{"formula": "SiO2(101) (α-cristobalite, 4.9 single silanols/nm²)", "case": "reaction O-AlCl2* + N2H4 → O-AlCl(NHNH2)* + HCl (co-reactant's ligand exchange; following O-H* + AlCl3 → O-AlCl2* + HCl; the grafted Al is bonded to one O and one OH of the surface), 1.63 nm² cell", "xc": "RPBE//r2SCAN+rVV10", "remark": "not checked against measurements; includes a rearrangement of the surface", "energy of adsorption of the unreacted species (exothermic taken as negative) [eV]": -0.87}
{"formula": "H-terminated Ge(111) (one H per surface Ge atom)", "case": "etch step (*Ge)SiH3 + HCl(g) → *GeH + SiH3Cl(g) (HCl breaking the last Si-Ge back bond), 1.25 nm² cell", "xc": "r2SCAN+rVV10", "remark": "not checked against measurements", "adsorption energy of the pre-reaction complex (negative if exothermic) [eV]": -0.16, "energy of the separated products relative to the separated reactants [eV]": -0.48, "final-state energy relative to the separated reactants (products still adsorbed) [eV]": -0.67, "desorption energy of the gas-phase product [eV]": 0.19}
{"formula": "Si(100)-(2×1) surface with one NH2 and one H per dimer (all NH2 on the same side of the dimer row)", "case": "etch step (*Si)2(*SiH)Si(NH2) + HCl(g) → (*Si)2(*SiH)SiCl + NH3(g) (HCl replacing NH2), 1.18 nm² cell", "xc": "HSE06-D3(BJ)//r2SCAN+rVV10 with a CCSD(T) cluster correction", "remark": "not checked against measurements; a proton is already shared or passed in the adsorbed state", "adsorption energy of the pre-reaction complex (negative if exothermic) [eV]": -0.72}
{"formula": "β-Si3N4(0001) with NH2 at 6.0 × 10¹⁴ cm⁻² and NH at 6.0 × 10¹⁴ cm⁻²", "case": "reaction Ta-N-H* + AlCl3 → Ta-N-AlCl2* + HCl (next cycle's ligand exchange; following N-H* + TaCl5 → N-TaCl4* + HCl and then N-TaCl4* + NH3 → N-TaCl3(NH2)* + HCl and then N-TaCl3(NH2)* + NH3 → N-TaCl2(NH2)2* + HCl and then N-TaCl2(NH2)2* + NH3 → N-TaCl(NH2)3* + HCl and then N-TaCl(NH2)3* + NH3 → N-Ta(NH2)4* + HCl; the grafted Ta is bonded to one NH of the surface), 1.50 nm² cell", "xc": "HSE06-D3(BJ)//r2SCAN+rVV10", "remark": "not checked against measurements", "energy of adsorption of the unreacted species (exothermic taken as negative) [eV]": -2.89, "energy of the separated products relative to the separated reactants [eV]": -0.83, "energy of reaction ΔE_r at the most favourable site studied (reactants and products both separated) [eV]": -1.36, "energy change on going from infinitely separated reactants to surface-bound products, before any desorb [eV]": -2.65, "desorption energy E_des of the gaseous product [eV]": 1.82}
{"formula": "hydroxylated Al2O3(0001) of the α phase, with 15.3 bridging OH groups per nm²", "case": "reaction O-H* + AsCl3 → O-AsCl2* + HCl (first ligand exchange), 1.37 nm² cell", "xc": "rev-vdW-DF2//r2SCAN+rVV10", "remark": "not checked against measurements", "energy of adsorption of the unreacted species (exothermic taken as negative) [eV]": -0.80, "energy of the separated products relative to the separated reactants [eV]": -0.30, "energy change on going from infinitely separated reactants to surface-bound products, before any desorb [eV]": -0.83, "desorption energy E_des of the gaseous product [eV]": 0.53}
{"formula": "hydroxylated monoclinic HfO2(-111), with 2.3 terminal OH and 2.3 bridging OH per nm²", "case": "reaction O-H* + Ga(NMe2)3 → O-Ga(NMe2)2* + HNMe2 (first ligand exchange), 1.31 nm² cell", "xc": "r2SCAN+rVV10", "remark": "not checked against measurements; the reference surface relaxed to a lower form; the surface rearranged as it relaxed", "precursor-state adsorption energy before reaction (negative = bound) [eV]": -3.21, "overall reaction energy, from separated reactants to separated products [eV]": -2.91, "reaction energy excluding product desorption (separated reactants to adsorbed products) [eV]": -3.74, "E_des of the gaseous product [eV]": 0.83}